DFT results

S4N2 [P42nm] by r²SCAN → net moment 0.00 μB/atom
orthorhombic LiInS2 by r2SCAN+rVV10 → net moment 0.00 μB/atom
TiCrB4 [P6/mmm] by r²SCAN → net moment 0.33 μB/atom
Li7NbO6 [R3] by r2SCANh → net moment 0.00 μB/atom
Ba6ZrO8 [I4/mmm] by r²SCAN → net moment 0.00 μB/atom
CrNi12Si3 [P4/mmm] by r²SCAN (remark: the magnetic order is undecided) → net moment 0.12 μB/atom
ErSc(BO3)2 [R-3] by r²SCAN (remark: 4f moments left out) → net moment 0.00 μB/atom
CuMg2GaSe4 [I-42m] by HSEsol → net moment 0.00 μB/atom
Cr5SiB2 [I4/mcm] by GGA-PBEsol → net moment 0.00 μB/atom
Sc2GaS [Cmcm] by r2SCAN+rVV10 → net moment 0.00 μB/atom
Cd2SiTe4 [I-42m] by vdW-DF3-opt2 → net moment 0.00 μB/atom
K2TcBr6 [Fm-3m] by r2SCAN+rVV10 → net moment 0.00 μB/atom
Rb2Rh3Te6 [C2/m] by r2SCAN+rVV10 → net moment 0.00 μB/atom
Ca2Cu2Ga [Immm] by r²SCAN → net moment 0.00 μB/atom
InCr(BO3)2 [R-3] by r²SCAN (remark: the magnetic order is undecided) → net moment 0.30 μB/atom
Th5Cu6 [Cmmm] by r²SCAN → net moment 0.00 μB/atom
AuBe2 [Fd-3m] by r²SCAN → net moment 0.00 μB/atom
Zn2GeTe4 [I-4] by r²SCAN → net moment 0.00 μB/atom
Sc6Ni2In [Immm] by r²SCAN → net moment 0.00 μB/atom
Ga2SiTe [I-42d] by HSE → net moment 0.00 μB/atom
VFeCo4Ga2 [P4/mmm] by r²SCAN → net moment 0.00 μB/atom
DyNi4P2 [P42/mnm] by r²SCAN (remark: 4f moments left out) → net moment 0.00 μB/atom
W7MoSe16 [P-6m2] by r2SCAN+D4 → net moment 0.00 μB/atom
Ca2ZrO4 [Pbam] by r2SCAN+rVV10 → net moment 0.00 μB/atom
KBa2LaF8 [I4/mmm] by r²SCAN → net moment 0.00 μB/atom
BS [R3m] by HSE06+D3 → net moment 0.00 μB/atom
Y12MgNi6 [Im-3] by r²SCAN (remark: the magnetic order is undecided) → net moment 0.09 μB/atom
Mg2CdSe3 [Cmc21] by r2SCANh → net moment 0.00 μB/atom
Tb2Al3Ge4 [Cmce] by r²SCAN (remark: 4f moments left out) → net moment 0.00 μB/atom
Cd2SeS [I-42d] by HSE → net moment 0.00 μB/atom
chalcopyrite AgGaSe2 [I-42d] by r2SCAN+rVV10 → net moment 0.00 μB/atom
Ca2AuIn [Fm-3m] by r²SCAN → net moment 0.00 μB/atom